Calculated properties

Crystal  System  Functional  Remark  A_iso(²⁹Si) [MHz]  Axial component b of the ²⁹Si hyperfine tensor (A∥ = a + 2b) [MHz]
c-silicon  Ag at a substitutional site, charge +1, spin 1, about Cs symmetry, nucleus: Si with 4 Si at 2.35 to 2.38 Å, 6.75 Å from the atom with the most spin, mean of 2 alike  DD-PBE0 on HSE06 geometries  the ground state is unsure; the isotropic part lacks core polarization  -5.66  -1.52
3C-silicon carbide  native Si interstitial, 3C polytype, charge +3, spin 1/2, about C3v symmetry, nucleus: Si with 4 C at 1.82 to 1.83 Å and 6 Si at 2.38 to 2.40 Å, part of the defect and with the most spin  r2SCAN on HSE06 geometries  the cell is far too small for this state; the isotropic part lacks core polarization  -3.71  -2.58